| crystal | space group | system | functional | remark | result |
|---|---|---|---|---|---|
| TaCo3 | I4/mmm, No. 139 | - | AM05 | doubtful: it includes the strain energy of another functional's geometry | formation energy -0.22 eV atom⁻¹ |
| Cs2K2HfSe4 | C222, No. 21 | - | SCAN | - | formation energy -1.42 eV atom⁻¹ |
| Co3GeSi | Cmcm, No. 63 | -2.4% biaxial strain in the (001) plane | GGA-PBEsol | - | cell volume per atom 11.4 Å^3/atom |
| CoTe | P4/nmm, No. 129 | - | PBEsol+SOC | - | electronic DOS in a window of about ±0.2 eV centered on the Fermi energy 1.067 states/eV per atom |